r2SCAN predicts that the (10-1) Nb10C7 surface in C2/m (slab: large) has an adsorption energy of H by r2SCAN of -1.03 eV, an adsorption energy of Cl by r2SCAN of -2.70 eV and an adsorption energy of H less that of Cl by r2SCAN of 1.67 eV.
r2SCAN gives the (100) surface of Cu4Al in P213 a work function of 4.46 eV.